Hf2VS6 in R-3, rhombohedral, two-dimensional crystal, 1 layer by r2SCAN+rVV10 (remark: doubtful: it includes the strain energy of another functional's geometry) -> formation enthalpy -1.50 eV atom⁻¹
CoPdHf3Si4 in Cm, monoclinic by HSE06 -> formation enthalpy -0.73 eV atom⁻¹
Ca5MgSe6 in P-62m, hexagonal by BLYP (remark: doubtful: it includes the strain energy of another functional's geometry) -> formation enthalpy -2.03 eV atom⁻¹
FrRbK2Br4 in P2/m, monoclinic by PBEsol -> formation enthalpy -1.83 eV atom⁻¹
AuInBi in P3m1, trigonal by r2SCAN -> formation enthalpy -0.12 eV atom⁻¹
Mg2Cd3S3Se2 in R3m, rhombohedral by PBEsol -> formation enthalpy -0.90 eV atom⁻¹
CsAlTe2 in I4/mcm by vdW-DF3-opt2 (remark: doubtful: it includes the strain energy of another functional's geometry) -> formation enthalpy -0.83 eV atom⁻¹
Zr3Ge2 in P4/mbm, tetragonal by HSE06 -> formation enthalpy -0.93 eV atom⁻¹
Co12HfTiSi8 in P-6m2, hexagonal by AM05 (remark: doubtful: it includes the strain energy of another functional's geometry) -> formation enthalpy -0.67 eV atom⁻¹
SrAu2ZnGa in I-4m2, tetragonal by r2SCAN -> formation enthalpy -0.60 eV atom⁻¹
GeSeTe in Pmm2, orthorhombic by r2SCAN+rVV10 (remark: doubtful: it includes the strain energy of another functional's geometry) -> formation enthalpy -0.10 eV atom⁻¹
Ni3Sn2Bi in Cmcm, orthorhombic by SevenNet-l3i5 (machine-learned potential) -> formation enthalpy -0.16 eV atom⁻¹
Ta3Ir2PdGaIn2 in Amm2, orthorhombic by PBEsol -> formation enthalpy -0.35 eV atom⁻¹
Mg4Rh5Zn in P4/mmm, tetragonal by rev-vdW-DF2 (remark: doubtful: it includes the strain energy of another functional's geometry) -> formation enthalpy -0.33 eV atom⁻¹
RbGaP in C2/m, monoclinic by SevenNet-l3i5 (machine-learned potential) -> formation enthalpy -0.41 eV atom⁻¹
Zr2TiN in Immm, orthorhombic by r2SCAN+SOC (remark: doubtful: it includes the strain energy of another functional's geometry) -> formation enthalpy -1.05 eV atom⁻¹
CaZnP in C2/m by AM05 (remark: doubtful: it includes the strain energy of another functional's geometry) -> formation enthalpy -0.74 eV atom⁻¹
CaIn2Ir4Sn4 in I-42m, tetragonal by optB88-vdW (remark: doubtful: it includes the strain energy of another functional's geometry) -> formation enthalpy -0.23 eV atom⁻¹
Nb2Mo2CN3 in P2/m, monoclinic by r2SCAN+rVV10 -> formation enthalpy -0.84 eV atom⁻¹
FeRhNi2 in I4/mmm, tetragonal by PBEsol -> formation enthalpy -0.03 eV atom⁻¹
SrBiO3 in R3, rhombohedral by LDA (remark: doubtful: it includes the strain energy of another functional's geometry) -> formation enthalpy -2.12 eV atom⁻¹
BaCa2Mg9 in R-3m, rhombohedral by OFR2 (remark: doubtful: it includes the strain energy of another functional's geometry) -> formation enthalpy -0.10 eV atom⁻¹
HgZn4SeS3Te in Pm, monoclinic by PET-OMat-S+D3(BJ) (machine-learned potential) -> formation enthalpy -0.57 eV atom⁻¹
Ca4Au6In2Al7Ga in I-42m, tetragonal by PET-OMat-S (machine-learned potential) -> formation enthalpy -0.54 eV atom⁻¹